Computed values

[DD-r2SCAN] bixbyite In2O3 (Ia-3, cubic), N dopant on an O site (N_O), spin-polarized, total moment 0 μB at charge state +1 and 1 μB at charge state 0 (remark: one charge is never the lowest (negative U); a lower electronic state was found; one vibration describes it poorly; the host also self-traps holes; such barriers missed their lab check, and real ones can be far lower): classical capture barrier from the configuration-coordinate curves (hole capture at charge 0) = 0.09 eV